DFT results

We ran revPBE on trigonal RuIrAgCu (P3m1) and found that its formation energy is 0.18 eV per atom.